{"compound": "GaVF3", "space_group": "Pm-3m", "system": "under biaxial strain of -2% in the (001) plane", "method": "r2SCAN+rVV10", "largest spin moment on one atom [μB]": 2.321, "energy relative to the unstrained cell [meV/atom]": 7.473, "mean in-plane stress, positive in tension [GPa]": -4.547}
{"compound": "C12H11Cl3CoN6", "space_group": "P-1", "system": "at 2 GPa", "method": "LDA", "largest spin moment on one atom [μB]": 2.284}
{"compound": "MnCl2", "space_group": "P21", "system": "using the CrCl2 cell parameters", "method": "r2SCAN+rVV10", "largest spin moment on one atom [μB]": 4.532}
{"compound": "Gd2CN2O2", "space_group": "P-3m1", "system": "under biaxial strain of +0.75% in the (0001) plane", "method": "PBEsol+U", "largest spin moment on one atom [μB]": 6.850}